the Mg-Nb-Pd compound Mg2NbPd3 (No. 123) was studied in LDA (remark: doubtful: it includes the strain energy of another functional's geometry), where its ΔH_f equals -0.57 eV/atom.
Within HSE06, the Au-Ga-Sn compound Au8Ga3Sn2 (No. 12) (remark: doubtful: it includes the strain energy of another functional's geometry) is found to have a ΔH_f of -0.08 eV/atom.
Within LAK, PbZr3O7 (lead zirconium oxide) (No. 11) (remark: doubtful: it includes the strain energy of another functional's geometry) is found to have a ΔH_f of -3.36 eV/atom.
Within SevenNet-l3i5 (machine-learned potential), the Ru-Ni-Pt-Al compound Ru4NiPt3Al8 (No. 139) is found to have a ΔH_f of -0.86 eV/atom.
GaAl7As8 (gallium aluminum arsenide) (No. 25) was studied in PBEsol, where its ΔH_f equals -0.42 eV/atom.
Ti3Rh6FeCo2 (C2/m) was studied in r²SCAN (remark: not the ground state; doubtful: it relaxed to a cell whose proportions differ from the given one's by over 8%), where its ΔH_f equals -0.56 eV/atom.
the V-Cr compound V3Cr (No. 123) was studied in HSE06 (remark: doubtful: it includes the strain energy of another functional's geometry), where its ΔH_f equals 0.21 eV/atom.
Within PBEsol, Sr5Si4 (strontium silicide) (No. 12) is found to have a ΔH_f of -0.45 eV/atom.
the V-Ir compound VIr8 (No. 139) was studied in MACE-MPA-0 (machine-learned potential), where its ΔH_f equals -0.20 eV/atom.
Within r²SCAN, SrRhO4 (C2/c) is found to have a ΔH_f of -1.49 eV/atom.
Within rev-vdW-DF2, Sn3Te2S2 (No. 12) is found to have a ΔH_f of -0.34 eV/atom.
the Fe-Ni-Pt compound Fe4Ni3Pt (No. 139) was studied in MACE-MPA-0 (machine-learned potential), where its ΔH_f equals -0.09 eV/atom.
Within r2SCAN+rVV10, the Hf-W-Cr compound Hf2WCr3 (No. 166) is found to have a ΔH_f of 0.04 eV/atom.
BaVSn2F8 (barium vanadium tin fluoride) (No. 2) was studied in PBEsol, where its ΔH_f equals -2.66 eV/atom.
FeCu4Se3S (No. 8) was studied in MACE-MPA-0 (machine-learned potential), where its ΔH_f equals -0.20 eV/atom.
Within PET-OMat-S (machine-learned potential), Hf4S (hafnium sulfide) (No. 13) is found to have a ΔH_f of -0.54 eV/atom.